HSE06 run on near-interface N_O plus H in an a-Al2O3/a-In3GaZn2O8 stack, 6.9 Å from interface 1 on the amorphous In3GaZn2O8 side (remark: one site in one model; the glass itself may hold the carrier; includes a wider rearrangement of the stack; an unsure charge correction; its depth differs with its charge; this method missed its lab check) finished: transition level above valence band of amorphous In3GaZn2O8 (+6/+5) = 1.60 eV, transition level above valence band of amorphous In3GaZn2O8 (+5/0) = 1.62 eV
r²SCAN ΔSCF on r²SCAN+rVV10 geometries run on Ge(111), with one H on each top Ge atom, O atom (in ClMoO2; bonded to Mo; one of 2 alike) of the adsorbed product of the step Ge-H* + MoO2Cl2 → Ge-MoO2Cl* + HCl, coverage 0.80 per nm² (remark: not checked against measurements; the product may have lower forms) finished: initial-state part of the O 1s shift (relative to O bonded to Mo in gaseous MoO2Cl2) = -0.84 eV